| formula | symmetry | method | result |
|---|---|---|---|
| CsTaWO6 | Imma | r2SCAN | O 2p PDOS per atom integrated over occupied states 4.9; O 2p-band center vs. VBM (occupied states) -2.20 eV |
| YScSe3 | C2/m | r²SCAN+rVV10 | Y 4d PDOS per atom integrated over occupied states 1.8; Sc 3d PDOS per atom integrated over occupied states 1.6; Se 4p PDOS per atom integrated over occupied states 4.7; Se 4p-band center vs. VBM (occupied states) -2.26 eV |
| mercury(II) hydroxide nitrate | P2_1/c | r²SCAN+rVV10 | Hg 5d PDOS per atom integrated over occupied states 9.8; Hg 5d-band center vs. VBM (occupied states) -4.80 eV; N 2p PDOS per atom integrated over occupied states 1.8; N 2p-band center vs. VBM (occupied states) -7.75 eV; H 1s PDOS per atom integrated over occupied states 0.3; H 1s-band center vs. VBM (occupied states) -6.59 eV |
| Ba3Ag3In | Cmcm | r2SCAN | Ba 5p PDOS per atom integrated over occupied states 6.0; Ba 5p-band center vs. EF (occupied states) -14.28 eV; Ag 4d PDOS per atom integrated over occupied states 9.9; Ag 4d-band center vs. EF (occupied states) -4.89 eV; In 5s PDOS per atom integrated over occupied states 1.6; In 5s-band center vs. EF (occupied states) -5.18 eV |
| Mo3B2 | Immm | r2SCAN | Mo 4d PDOS per atom integrated over occupied states 5.1; Mo 4d-band center vs. EF (occupied states) -3.13 eV; B 2p PDOS per atom integrated over occupied states 2.5; B 2p-band center vs. EF (occupied states) -4.54 eV |
| barium monotelluride | Pm-3m | r²SCAN+rVV10 | Ba 5p PDOS per atom integrated over occupied states 6.0; Ba 5p-band center vs. VBM (occupied states) -13.59 eV; Te 5s PDOS per atom integrated over occupied states 1.9; Te 5s-band center vs. VBM (occupied states) -10.01 eV; Te 5p PDOS per atom integrated over occupied states 5.4; Te 5p-band center vs. VBM (occupied states) -1.70 eV |
| C19H18ClNO | P-1 | r²SCAN+rVV10 | C 2p PDOS per atom integrated over occupied states 2.8; C 2p-band center vs. VBM (occupied states) -4.47 eV; H 1s PDOS per atom integrated over occupied states 0.7; H 1s-band center vs. VBM (occupied states) -5.59 eV; O 2p PDOS per atom integrated over occupied states 4.7; O 2p-band center vs. VBM (occupied states) -3.49 eV |
| trirutile iron(III) tellurate | - | r²SCAN+U | Fe 3d PDOS per atom integrated over occupied states 5.6; Fe 3d-band center vs. VBM (occupied states) -5.74 eV; Te 5s PDOS per atom integrated over occupied states 0.7; Te 5s-band center vs. VBM (occupied states) -10.02 eV; Te 5p PDOS per atom integrated over occupied states 1.2; Te 5p-band center vs. VBM (occupied states) -5.80 eV |
| Cs2(SeH)I | P2_1/m | r²SCAN+rVV10 | Cs 5p PDOS per atom integrated over occupied states 6.0; Cs 5p-band center vs. VBM (occupied states) -7.89 eV; H 1s PDOS per atom integrated over occupied states 1.0; H 1s-band center vs. VBM (occupied states) -6.57 eV; Se 4p PDOS per atom integrated over occupied states 4.9; Se 4p-band center vs. VBM (occupied states) -0.98 eV |
| Cs6AuH5 | C2/m | r²SCAN+rVV10 | Cs 5p PDOS per atom integrated over occupied states 6.0; Cs 5p-band center vs. VBM (occupied states) -8.40 eV; Au 5d PDOS per atom integrated over occupied states 9.9; Au 5d-band center vs. VBM (occupied states) -2.39 eV; H 1s PDOS per atom integrated over occupied states 1.6; H 1s-band center vs. VBM (occupied states) -0.56 eV |
| Zr2Pt2Ga | C2/c | r2SCAN | Zr 4d PDOS per atom integrated over occupied states 2.9; Zr 4d-band center vs. EF (occupied states) -2.48 eV; Pt 5d PDOS per atom integrated over occupied states 8.9; Pt 5d-band center vs. EF (occupied states) -4.06 eV; Ga 4s PDOS per atom integrated over occupied states 1.2; Ga 4s-band center vs. EF (occupied states) -7.14 eV |
| Sc6Ru5Ag | Immm | r2SCAN | Sc 3d PDOS per atom integrated over occupied states 1.8; Sc 3d-band center vs. EF (occupied states) -1.84 eV; Ru 4d PDOS per atom integrated over occupied states 7.6; Ru 4d-band center vs. EF (occupied states) -1.73 eV; Ag 4d PDOS per atom integrated over occupied states 9.7; Ag 4d-band center vs. EF (occupied states) -5.53 eV |